1. B2MgO6Sn (R-3): r²SCAN crystallographic density Dx 4.52 g/cm3, formation energy with respect to competing phases -22 meV/atom, cohesive energy per atom 5.96 eV per atom
2. CsKPd2F6 (Fm-3m): r2SCAN+rVV10 crystallographic density Dx 5.22 g/cm3, formation energy with respect to competing phases 4 meV/atom, cohesive energy per atom 3.75 eV per atom
3. LiMnO5V (C2): r2SCAN+U crystallographic density Dx 3.30 g/cm3, formation energy with respect to competing phases 37 meV/atom
4. AgCd3KS4 (Cm): r²SCAN crystallographic density Dx 4.42 g/cm3, formation energy with respect to competing phases 44 meV/atom, cohesive energy per atom 2.86 eV per atom
5. K2Ba2OTe2 (I4/mmm): HSE theoretical energy band gap 3.28 eV
6. RhTe4 (P21/c): r2SCAN+rVV10 cell volume per atom 26.6 A^3/atom
7. pyrite-type zinc diselenide (Pa-3): r²SCAN theoretical energy band gap 1.14 eV
8. AuPtSb3Sn3 (P-1): r²SCAN bulk modulus K 78 GPa
9. Li3CrF6 (R-3): r2SCAN+U maximum local magnetic moment 2.41 Bohr magnetons, net magnetization 0.35 T, ferromagnetic stabilization energy relative to the lowest competing magnetic order 0.0 meV per magnetic atom
10. I6RaTc (R-3m): r2SCAN+rVV10 enthalpy of formation -0.85 eV per atom
11. BiCd2NaSe4 (P-3m1): DD-r2SCANH with spin-orbit coupling bandgap difference (lowest direct − fundamental, DD-r2SCANH) 0.22 eV
12. Ir2ScSn2 (P-3m1): r²SCAN theoretical energy band gap 0.00 eV
13. Cs2SbICl5 (P4/mmm): HSEsol theoretical energy band gap 0.88 eV
14. YbSbO4 (Cmmm): HSE theoretical energy band gap 3.21 eV
15. Ag2Ba2CoO2Se2 (I4/mmm): r²SCAN net magnetic moment μ 0.00 μ_B/atom
16. SrNiSi3 (I4mm): r²SCAN enthalpy of formation -0.45 eV per atom
17. RbBiF6 (rubidium hexafluorobismuthate) (R-3): HSE theoretical energy band gap 5.32 eV
18. S3SeTe2W3 (Cm): r2SCAN+D4 crystallographic density Dx 8.61 g/cm3, formation energy with respect to competing phases 60 meV/atom
19. BaF6Mg2 (P-31m): HSE net magnetic moment μ 0.00 μ_B/atom
20. AcO3V (Pm-3m): r2SCAN+U bulk modulus K 187 GPa
21. NiPtSi (Pnma): r²SCAN cell volume per atom 12.6 A^3/atom
22. Lu2NbO5(OH) (Pc): r²SCAN net magnetic moment μ 0.00 μ_B/atom
23. ordered NiGa0.75Al0.25 (R3): GGA-PBE crystallographic density Dx 7.74 g/cm3, formation energy with respect to competing phases 6 meV/atom, cohesive energy per atom 4.25 eV per atom, DOS at EF 0.36 per eV per atom
24. O4TiV (Pmc21): r2SCAN+U crystallographic density Dx 4.08 g/cm3, formation energy with respect to competing phases 64 meV/atom